Computed values

crystal  symmetry  system  theory  remark  result
surface-hydroxylated α-Al2O3(0001) with bridge-bonded OH at an areal density of 15.3 nm⁻²  -  band of the Mo-O stretch of O bonded to Al and Mo (one mode per cell) at the reacting site before the step O-MoCl4* + H2O → O-MoCl3(OH)* + HCl (earlier: MoCl5 binds at O-H and loses Cl as HCl), simulation cell of 1.4 nm²  PBEsol  such values missed their lab check in r2SCAN+rVV10  vibrational frequency in the harmonic approximation 912 cm-1
amorphous Ga-Zn mixed oxide with a molar Ga-to-Zn ratio of 1:1  -  Zn atom (bonded to 4 O; to 3 O without the defect; 2.19 Å from the defect) at interstitial H (charge -1; as a hydroxyl; nearest metals Zn at 2.2 Å, Zn at 2.3 Å, Ga at 2.4 Å, Ga at 2.5 Å and Zn at 2.6 Å)  LAK on r2SCAN geometries  such values missed their lab check; a learned potential made the glass; metals trap two of the electrons; includes a lasting rearrangement of the glass; the sign means little, as η is near 1  ⁶⁷Zn NMR quadrupolar coupling parameter C_Q 11.8 MHz
beta-Ga2O3  C2/m  Mg on Ga's site next to a vacancy of Ga, on the Ga site with 4 O neighbours at a mean 1.84 Å and the Ga site with 6 O neighbours at a mean 2.00 Å, net spin 1 μB at charge +1 and 2 μB at charge 0, in a metastable form at charge +1 and 0  HSE06  the same atoms are lower as another defect; may be a broken-symmetry spin state; one charge is never the lowest (negative U); the pair isn't bound at some charges; the carrier's state changes on the way, so the curve is extrapolated; the carrier changes its orbital on the way; such barriers missed their lab check, and real ones can be far lower  activation barrier for capture of an electron at charge +1, Marcus model 0.91 eV
gas-phase abstraction MoH2Cp2 + F → MoHCp2 + HF  -  -  PBE0-D3(BJ)//ωB97X-D3(BJ)  the same calculation in ωB97M-V missed its lab check on transition metals' reaction enthalpies  heat of reaction ΔH at 298 K -277.5 kJ mol⁻¹
amorphous 3:1:2 indium-gallium-zinc oxide  -  O atom (neighbours Zn at 1.95 Å (which has 4 O), In at 2.05 Å (5 O), In at 2.06 Å (6 O)), defect-free, melt-quenched sample 7, broadened by 1 eV, energy scale aligned to the experimental peak of ZnO  r2SCAN with a full core hole  such values missed their lab check; a learned potential made the glass  O K-edge absorption onset at a cross section of 0.25 Mb 531.55 eV; O K-edge XAS centroid (528–548 eV) 538.36 eV; position of the 1st of 2 absorption peaks at the O K edge 533.8 eV; energy of the 2nd of 2 peaks in the O K-edge XANES 536.4 eV
an extra Ag atom in porous organosilicate glass (SiCOH) with two methyl groups to three Si  -  charge +2, mean over cells' lowest sites  r2SCAN  this method missed its lab check; the glass is a bond-switching model  distance from Ag to its nearest neighbor 2.20 Å
amorphous In-Ga-Zn oxide (In:Ga:Zn = 2:1:3)  -  Zn atom (bonded to 4 O; 3.90 Å from the defect) at an O vacancy holding one H (charge +1; as H on metal; the missing O was bonded to 2 In and 2 Zn; nearest metals Zn at 1.8 Å, In at 2.0 Å, In at 2.5 Å, Zn at 2.7 Å and In at 3.5 Å)  LAK on r2SCAN geometries  such values missed their lab check; a learned potential made the glass  ⁶⁷Zn NMR quadrupolar coupling parameter C_Q -19.4 MHz
inward migration of atomic silicon at the (111) surface of platinum  -  Si coverage 2.1 × 10¹⁴ cm⁻², on-surface → subsurface (to 2.15 Å depth), lowest-energy site for each  RPBE on rescaled rev-vdW-DF2 geometries  not checked against measurements; a lower route may have been missed; the saddle leads to a state with a displaced host atom  ZPE-uncorrected overall barrier 0.62 eV
gaseous AlMe2(iBu)  -  name: isobutyldimethylaluminium  binary-encounter-Bethe (BEB) theory on G0W0 levels//ωB97X-D3(BJ)  not checked against measurements  total electron-impact ionization cross section Q_ion(70 eV) 22.0 Å²; total electron-impact ionization cross section Q_ion(100 eV) 21.0 Å²; total electron-impact ionization cross section Q_ion(200 eV) 16.2 Å²; total electron-impact ionization cross section Q_ion(500 eV) 9.29 Å²; total electron-impact ionization cross section Q_ion(1000 eV) 5.57 Å²
SiHCl3(ads) → SiHCl2(ads) + Cl(ads) on Si-terminated PtSi(011), axes b < a < c, at an F precoverage of 5.1 nm⁻²  -  A = 1.58 nm²  r2SCAN+rVV10//rev-vdW-DF2  the same calculation in rev-vdW-DF2 missed its lab check on clean surfaces' barriers  forward activation barrier from the adsorbed reactant 1.80 eV; ETS relative to the gas-phase reactant 1.37 eV
gas-phase dissociative ionization e⁻ + CoCp(CO)(OH2) → Co(CO)(OH2)⁺ + Cp + 2 e⁻  -  -  ωB97M-V//ωB97X-D3(BJ)  not checked against measurements; a ground state's spin is unsure  thermodynamic threshold energy at 0 K 8.94 eV
inward diffusion of F at the Rh(111) surface  -  the most weakly bound atom of an adsorbed layer of 5.3 F atoms/nm² (3 per cell), with the others left on the surface, from its most stable site on the surface to that 2.15 to 4.3 Å deep  rev-vdW-DF2  not checked against measurements; a lower route may have been missed  ZPE-uncorrected overall barrier 5.77 eV; ΔZPE‡ 0.02 eV; frequency factor at 300 °C 8.3e+11 s⁻¹